Computed values

At the SevenNet-l3i5 (machine-learned potential) level, F substituting for O in CsO2 (space group I4/mmm) (under -2% of biaxial strain in the (001) plane, 1 in 16) shows a substitutional energy of -0.72 eV.
At the revTPSS level, tetragonal Na3PS4 (space group P-421c) shows an E_form of -0.94 eV atom⁻¹.
According to PBEsol, v_Co (q = 0) (site 1 of 2) in ordered Ta0.5Nb0.5Co3 (space group P-6m2) (24-atom supercell) has an electronic density of states near the Fermi level (within about 0.4 eV) of 1.136 states/eV per atom.
At the PBEsol level, Th3Y (space group Pm-3m) shows a K_0 of 56 GPa.
According to AM05, BiSb3I12 (space group R3) has a hole effective mass (harmonic mean over directions) of 1.533 m_e.
According to GW (G0W0 from PBE), ordered Sc0.5Al0.5N (space group Pmmn) has a computed band-gap energy of 1.97 eV.
According to PBE, BC8 elemental tin has an electronic density of states near the Fermi level (within about 0.4 eV) of 0.301 states/eV per atom.
At the PBE level, the Mg3HgS3Se (11-20) surface (space group P3m1) (6.2 Å thick film) shows a valence band maximum below the vacuum level of 5.89 eV.
According to PBE, Sb_Sn (4-fold site) in tritin tetranitride (Sn3N4) (space group I4_1/amd) (substituted fraction x = 1/12) has an a-axis lattice constant of 6.494 Å, a c lattice constant of 9.165 Å, a doped-site bond distance d_avg, averaged over the 4 nearest neighbours of 2.140 Å and a lattice volume change on a per-atom basis of 1.253 %.
According to PBEsol, the FeCo (11-20) surface (space group R-3m) (5.0 Å thick film) has a maximum site-projected spin moment of 2.865 μ_B.
According to LDA, rock-salt rubidium fluoride has a hole effective mass (harmonic mean over directions) of 2.189 m_e.
According to PBEsol, the CoPtO2 (11-20) surface (space group R-3m) (4.2 Å thick film) has an electronic density of states near the Fermi level (within about 0.2 eV) of 0.942 states/eV per atom, a spin polarization P close to the Fermi level of -21.63 % and a maximum site-projected spin moment of 1.566 μ_B.
At the RPBE level, the (11-20) surface of α-GeTe (space group R3m) (12.7 Å film) shows a valence band maximum below the vacuum level of 4.65 eV.
At the r²SCAN level, Cd_Cu (site 1 of 2) in Cu3PTe4 (space group I-42m) (substituted fraction x = 1/12) shows an electronic density of states near the Fermi level (within about 0.4 eV) of 0.263 states/eV per atom.
At the PBE+D3 level, a sheet of BiSbSeTe2 (space group C2/m) (1 layer) shows a cleavage energy of 0.35 J m⁻².
At the LDA level, ScSiGeNbTe8 (space group Cm) (remark: doubtful: it includes the strain energy of another functional's geometry) shows an alloy formation enthalpy from the Cm parent compounds ScGe2NbTe8 and ScSi2NbTe8 of 6.642 meV atom⁻¹.